Q: What does PBEsol on rescaled r2SCAN geometries give for an isolated 0.65 nm thick (0001) slab of Os (P63/mmc) (3 atomic layers, with 7.7 O atoms/nm² adsorbed in an ordered layer on the top face)?
A: The DOS at E_F per conductor atom is 0.835 states/(eV atom).

Q: What does PBEsol on rescaled r2SCAN geometries give for an isolated 0.84 nm thick (11-20) slab of Al3 Pd2 (P-3m1) (4 atomic layers)?
A: The Fermi-level DOS per atom is 0.383 states/(eV atom).

Task: estimate the DFT (PBEsol) result for iridium atoms randomly occupying aluminum lattice sites in Al3 Sc1 (Pm-3m) (12.0 per 100 lattice sites, or 16% of the Al sites).
Answer: Fermi-level DOS per atom 0.42 states/(eV atom)

Task: estimate the DFT (PBEsol) result for fluorine atoms randomly occupying cobalt lattice sites in Co1 Si2 (Fm-3m) (2.9 per 100 lattice sites, or 9% of the Co sites) (remark: many defects may have changed form on relaxing; not fully relaxed).
Answer: Fermi-level DOS per atom 0.28 states/(eV atom)